Calculated properties

r²SCAN-D4//ωB97X-D3(BJ) predicts that the gas-phase dissociative electron attachment e⁻ + GaMe2(acac) → GaMe2⁻ + acac (acac: acetylacetonato) (remark: not checked against measurements) has a thermochemical threshold at 0 K of 3.73 eV.
ωB97M-V//ωB97X-D3(BJ) gives the gas-phase dissociative ionization e⁻ + GeMe(OH)3 → GeMe(OH)2⁺ + OH + 2 e⁻ (remark: not checked against measurements) a thermochemical threshold at 0 K of 11.44 eV.